HSE03 predicts that Hf6ZrTiN2 (P4/mmm) (P4/mmm order with 67% unlike pairs) has a D(E) averaged from about 0.4 eV below to about 0.4 eV above EF of 0.761 states/eV per atom.
PET-OMAD-S (machine-learned potential) gives CaSc2CSn (P4/mmm) (remark: without LO-TO splitting) a highest phonon wavenumber at q = 0 (without LO–TO splitting) of 475 cm⁻¹.
r2SCAN meta-GGA gives Ga4Pd3PtSr2 (P-4m2) a cell volume per atom of 20 Å3/atom.
r2SCAN meta-GGA gives WCu2MgN4 (I-42m) (-3% uniaxial strain along [100]) a cell volume per atom of 12 Å3/atom.
r2SCAN meta-GGA predicts that TlHgCuTe3 (Cm) (on the lattice of CuHgInTe3) has a bulk modulus K of 47 GPa.
mBJ gives B5NPAs3 (Imm2) a CBM effective mass of 0.35 m_e.
HSE06 hybrid DFT gives Hf5ZrSe8 (P1) (+1% uniaxial strain along [001]) a D(E) averaged from about 0.4 eV below to about 0.4 eV above EF of 0.345 states/eV per atom.
HSE06 hybrid DFT predicts that Cu6Si (R-3m) has a calculated electronic band gap of 0.0 eV.
r2SCAN meta-GGA predicts that BaRb2SiSe4 (I-42m) has a cell volume per atom of 37 Å3/atom.
HSE06+D3(BJ) gives IrBr2I2 (Cmmm) a calculated electronic band gap of 0.0 eV.
r2SCAN meta-GGA predicts that Co3Ru7Mo2 (Pm) has a formation energy of 0.1 eV/atom.
DFT (PBEsol) predicts that Hg3Mg3S4Se2 (P3m1) has a calculated electronic band gap of 0.3 eV.
DFT (PBEsol) gives Cu2CoGaSe4 (I-42m) a cell volume per atom of 20 Å3/atom.
r2SCAN meta-GGA gives Cu5Ni2Al (C2/m) (at 15 GPa) a cell volume per atom of 11 Å3/atom.
DFT (PBEsol) predicts that GeSc2S4 (I-4m2) (remark: doubtful: the gap is so narrow that the bands may be inverted) has a harmonic mean of the directional hole effective masses of 0.194 m_e.
HSE06 hybrid DFT predicts that gallium orthovanadate (Cmcm) (-0.75% uniaxial strain along [100]) has a distance from oxygen to the furthest atom in its first coordination sphere of 2.005 Å and a strain averaged over the two transverse directions of 0.286 %.